DFT results

vdW-DF2 predicts that orthorhombic carbon diselenide [No. 60] (at 3 gigapascals) (remark: doubtful: it includes the strain energy of another functional's geometry) has an enthalpy difference with respect to the P42/mnm structure of -19.22 meV/atom.
r2SCAN+rVV10 gives cubic carbon ditelluride [No. 205] (at 2 gigapascals) an enthalpy difference with respect to the P42/mnm structure of -15.27 meV/atom.